Within transition-state theory with Eckart tunneling on ωB97M-V//ωB97X-D3(BJ), the gas-phase reaction Si(OCH3)3(CH2CH2CH3) + cyclo[NHSiH2NHSiH2] → Si(OCH3)2(CH2CH2CH3)(cyclo[NSiH2NHSiH2]) + CH3OH (second reactant: a molecular model of a silazane ring of two Si; surface modeled: silicon nitride) (remark: not checked against measurements; a structure keeps a stray imaginary mode) is found to have a log10 of the rate constant in cm³ molecule⁻¹ s⁻¹ (100 °C, high-pressure limit) of -32.9, a log10 of the rate constant in cm³ molecule⁻¹ s⁻¹ (200 °C, high-pressure limit) of -29.5, a log10 of the rate constant in cm³ molecule⁻¹ s⁻¹ (300 °C, high-pressure limit) of -27.2 and a log10 of the rate constant in cm³ molecule⁻¹ s⁻¹ (400 °C, high-pressure limit) of -25.5.
Within PBE0-D3(BJ)//ωB97X-D3(BJ), the SbO⁺ + OH + 2e⁻ channel in electron ionization of gas-phase SbO(OH) (remark: not checked against measurements) is found to have a thermochemical threshold energy at 0 K of 11.78 eV.
Within B2GP-PLYP-D3(BJ)//ωB97X-D3(BJ), the gas-phase electron–CClBr collision process yielding the CBr⁺ fragment ion, a neutral Cl atom and 2 free electrons (remark: this method's mean absolute error is over its lab check's limit) is found to have a thermochemical threshold energy at 0 K of 12.01 eV.
Hf(NH)Cl4(a) → Hf(NH)Cl3(a) + Cl(a) on HfN(100)-Hf/N was studied in harmonic transition-state theory on optB88-vdW//rev-vdW-DF2 (remark: the same calculation in rev-vdW-DF2 missed its lab check on barriers; the program warned about an electronic state; the barrier may be too low, as DFT didn't follow the whole path), where its log10 of the forward rate constant in s⁻¹ (200 °C) equals 7.1, its log10 of the forward rate constant in s⁻¹ (300 °C) equals 8.1, its log10 of the forward rate constant in s⁻¹ (400 °C) equals 8.7 and its log10 of the backward rate constant in s⁻¹ (300 °C, per site at unit coverages) equals 3.8.
Within PBEsol on r²SCAN+rVV10 geometries, MgO:Ba (rock salt, 4 Ba_Mg in 16 f.u.) (one SQS supercell relaxed to zero stress, P1 symmetry, pseudocubic a ≤ b ≤ c) (remark: not checked against measurements; the rock-salt cell is probably only metastable; the rock-salt cell is partly reconstructed) is found to have a mean Born effective charge of O along a of -2.15 e, a mean Born effective charge of O along b of -2.18 e and a mean Born effective charge of O along c of -2.11 e.
The reaction [C5H7O2]* + Mo(CO)6 → [C5H7O2]Mo(CO)5* + CO at a full inhibitor layer of acetylacetone (enol) (bound by Hacac → C5H7O2* + ½ H2; 2.7 per nm²) on clean (110) surface of tungsten (in-plane cell area 1.48 nm², pressure of the gas 10 Pa) was studied in transition-state theory on optB88-vdW//r²SCAN+rVV10 (remark: not checked against measurements; with estimated vibrations), where its log10 of the net rate per site in s⁻¹, ignoring competing reactions (150 °C) equals -19.9, its log10 of the net rate per site in s⁻¹, ignoring competing reactions (250 °C) equals -16.6 and its log10 of the net rate per site in s⁻¹, ignoring competing reactions (350 °C) equals -14.3.
a Ge dangling bond backed by two Si and one Ge near the interface of SiO2 on relaxed Si0.25Ge0.75(001) (0.9 Å into the Si0.25Ge0.75 from interface 1, total charge +1, reaction: Ge-H + H on an anion → bare Ge + H2) was studied in r2SCAN meta-GGA (remark: one path at one site in one model; the same calculation in HSE06 missed its lab check), where its energy of the transition state relative to the neutral dangling bond alone, H2 in the gas and a hole at the valence edge of Si0.25Ge0.75 equals 1.08 eV and its energy of the final state relative to the neutral dangling bond alone, H2 in the gas and a hole at the valence edge of Si0.25Ge0.75 equals 0.56 eV.
Within RPBE//r²SCAN+rVV10, the reaction Si2H6(g) → Si2H5* + H* (dissociative adsorption; Si2H5 goes to the Si atom and H to the As atom) at the two atoms of one dimer (bare Si and bare As) on adsorbate-free Si(001)-(2×1) (in-plane supercell area 2.36 nm²) (remark: not checked against measurements) is found to have an adsorption energy before reaction (negative if bound) of 0.13 eV.
The etch step (*CH2)(*O)2SiF + H2O(g) → (*O)2SiF(OH) + *CH3 (H2O breaking the Si-C back bond; CH2 in place of one of the site's O neighbours) on α-cristobalite SiO2(101) with 4.9 single silanols per nm² (1.63 nm² cell) was studied in HSE06-D3(BJ)//r²SCAN+rVV10 (remark: not checked against measurements), where its adsorption energy before reaction (negative if bound) equals -0.59 eV and its reaction energy (from the separated reactants to the product) equals 0.03 eV.
the gas-phase reaction CH3CHNH → CH3CN + H2 was studied in PBE0-D3(BJ), where its magnitude of the transition state's imaginary frequency equals 2271 cm-1, its C-H distance in the transition state (breaking bond) equals 1.53 Å, its N-H distance in the transition state (breaking bond) equals 1.382 Å and its H-H distance in the transition state (forming bond) equals 1.108 Å.
Interstitial Al in IrAl [Pm-3m] was studied in r2SCAN meta-GGA (remark: this method missed its lab check on diffusion in compounds; a lower path may exist), where its migration barrier equals 0.32 eV.
wurtzite Al0.67Sc0.33N co-doped with Ca (8.33% of cation sites) and Hf (8.33% of cation sites) (zero external stress, random alloy modelled by one Al24Sc16Hf4Ca4N48 SQS, no domain walls) was studied in r²SCAN+rVV10 (remark: not checked against measurements), where its piezoelectric constant e31 equals -0.77 C/m², its piezoelectric constant e15 equals -0.20 C/m² and its piezoelectric constant e31,f of a clamped film equals -3.64 C/m².